formula & space group & case & functional & remark & result & measured \\
\hline
Sn2STe (11-20) surface & R-3m & 8.5 Å thin film & HSE06 hybrid DFT & - & calculated energy band gap 1.08 eV & - \\
Ag & - & (001)-cut slab, thickness of about 10 Å, with substitution of the outermost Ag by Ti & DFT (PBEsol) & - & mean nearest-neighbour (NN) spacing 2.846 Å; z_max − z_min of the atomic positions 8.042 Å; shortest interatomic distance between a substituted site and the remainder of the film 2.840 Å & - \\
TiSnS4 & C2/m & sheet, 2 layers & PBE+D3(BJ) & doubtful & work function Φ 6.33 eV & - \\
GeSb2Te4 & - & 2D form & DFT (PBEsol) & doubtful & electron affinity (EA) 4.20 eV & - \\
Ba3C & P63/mcm & - & RPBE & - & DOS within ~0.4 eV of E_F 0.961 states/eV per atom & - \\
InAl6 (100) surface & C2/m & 4.7 Å thin film & DFT (PBE) & - & DOS within ~0.2 eV of E_F 0.433 states/eV per atom & - \\
ilmenite-type MnNiO3 & R-3 & Si substituting for Ni, 1 in 8 & DFT (PBEsol) & - & length of lattice vector a 4.855 Å; unit cell dimension c 13.29 Å; average distance from the dopant site to its 6 nearest neighbors 1.828 Å; per-atom volume change ΔV/V_0 0.189 % & - \\
In2AlGaO6 & Cm & - & DFT (PBEsol) & - & cell volume per atom 11.4 Å³/atom & - \\
AlGa3SbAs3 & R3m & - & GFN1-xTB (tight binding) & - & cell volume per atom 24.6 Å³/atom & - \\
Cr3B4 & Immm & (100) surface, 5.8 Å film & DFT (PBEsol) & doubtful & DOS within ~0.2 eV of E_F 0.789 states/eV per atom & - \\
PbSi5C6 & P3m1 & neutral C vacancy (site 1 of 6), 36-atom cell & HSEsol & doubtful: the moment doesn't fit the electron count, so bands are partly filled on this k-mesh & calculated widest band gap in the vicinity of the Fermi level 0.832 eV; calculated HOMO-LUMO gap 0.000 eV; total magnetization of the cell 1.333 μB; maximum local spin moment 0.151 μB & - \\
YScV2Si4S4 & I4mm & - & DFT (PBE) & - & calculated energy band gap 0.00 eV & - \\
SnSiO4 (010) surface & P21/c & 4.6 Å thin film & HSE06 hybrid DFT & - & electron affinity (EA) 5.45 eV & - \\
Hf2CuAl3 & R-3m & - & r2SCAN meta-GGA & - & DOS within ~0.4 eV of E_F 0.621 states/eV per atom & - \\
SiO2 & - & (0001) film, about 7 Å thick & DFT (PBEsol) & - & electron affinity (EA) 4.94 eV & - \\
PtCdPb & - & (110)-cut slab, ~9 Å thick & revPBE & - & work function Φ 4.02 eV & - \\
CdI2-type MgCl2 & - & 2D form, 1 ML & DFT-LDA & - & calculated direct band gap 5.717 eV & bulk MgCl2 (R-3m): band gap 9.2 eV \\
NaBiSSe (11-20) surface & R3m & 6.2 Å thin film & HSE06@PBE & - & ionisation energy 5.18 eV & - \\
Bi2Sb4Te9 & P1 & neutral Te vacancy (site 1 of 9), 30-atom cell, from the pure elements & PBE+D3(BJ) & - & E_f 1.51 eV & - \\
Zr3GeO8 & I-42m & V substituting for Zr (8-fold site), 1 in 6 & DFT (PBEsol) & - & calculated widest band gap in the vicinity of the Fermi level 1.135 eV; calculated HOMO-LUMO gap 0.517 eV & - \\
Na3ZrF8 & Cmcm & neutral zirconium-on-sodium antisite defect (ZrNa) (site 2 of 2), 24-atom simulation cell & DFT (PBE) & - & total magnetization of the cell 1 μB; maximum local spin moment 0.592 μB & - \\
HfCoSi (110) surface & F-43m & 10.2 Å thin film & r²SCAN+rVV10 & - & net magnetic moment μ 0.04 μ_B/atom & - \\
NaFeO2 & C2/m & - & DFT (PBE) & - & length of lattice vector a 5.373 Å; unit cell dimension b 3.013 Å; unit cell dimension c 5.664 Å & - \\
In2Al3As5 & Cm & neutral As vacancy (site 1 of 5), 30-atom cell, from the pure elements & r2SCAN meta-GGA & doubtful & E_f 4.50 eV & - \\
VW4Ge3Si7 & Cm & neutral vacancy on the silicon sublattice (v_Si) (site 3 of 7), 30-atom host supercell, chemical potentials taken from the elemental phases & DFT (PBEsol) & - & E_f 2.72 eV & - \\
Hf2Si3C5 & Cm & - & LAK & - & calculated widest band gap in the vicinity of the Fermi level 1.274 eV; calculated HOMO-LUMO gap 1.274 eV & - \\
Zn4Te2SeS & P-42m & - & DFT (PBEsol) & doubtful & average high-frequency dielectric constant 8.174; directionally averaged long-wavelength refractive index 2.859 & - \\
Sc6GaTe2 & P-62m & neutral vacancy on the scandium sublattice (VSc) (12-fold site), 27-atom host supercell, chemical potentials taken from the elemental phases & DFT (PBEsol) & - & E_f 1.46 eV & - \\
Ga2O3 (11-20) surface & R-3 & 5.1 Å thin film & DFT (PBE) & - & mean nearest-neighbour (NN) spacing 1.855 Å; film thickness (nucleus to nucleus) 4.417 Å; closest atom–atom distance 1.804 Å & - \\
InGaSeTe & Cm & sheet, 1 layer & PBE+D3(BJ) & doubtful & electron affinity (EA) 4.21 eV & - \\
SnSi5Ge6 & Pm & - & r2SCAN meta-GGA & - & length of lattice vector a 6.914 Å; unit cell dimension b 3.984 Å; unit cell dimension c 9.761 Å & - \\
SiGe & Pm & neutral H interstitial, 32-atom cell, Ge-rich & PET-MAD-S 1.6 (machine-learned potential) & - & E_f 1.30 eV & - \\